Computed values

| Compound | Case | Functional | Remark | Result |
|---|---|---|---|---|
| α-cristobalite SiO2(101) surface with 4.9 single silanol groups per nm² | C atom (in C9H23HfN3; bonded to 2 H, N and C; one of 2 alike) of the adsorbed product of the step O-Hf(NEtMe)3* + H → O-Hf(NEtMe)2(NMeCHMe)* + H2 (earlier: Hf(NEtMe)4 binds at O-H and loses NEtMe as HNEtMe), adsorbed at an areal density of 0.61/nm² | HSE06 ΔSCF on r2SCAN+rVV10 geometries | not checked against measurements; the product may have lower forms | core-level C 1s binding-energy shift (relative to C bonded to 2 H, N and C in gaseous Hf(NEtMe)4) -0.32 eV |
| (-111)-oriented monoclinic HfO2 after surface hydroxylation (2.3 × 10¹⁴ terminal and 2.3 × 10¹⁴ bridging OH groups/cm²) | C atom (bonded to 3 H and C) of intact adsorbed EtCOOH, adsorbed at an areal density of 0.76/nm² | HSE06 ΔSCF on r2SCAN+rVV10 geometries | not checked against measurements; at best metastable, as a reacted form is lower | core-level C 1s binding-energy shift (relative to C bonded to 3 H and C in gaseous EtCOOH) -0.54 eV |